DFT results

trigonal SnC [P3m1]
functional: HSE06
volume: 15.9 Å^3/atom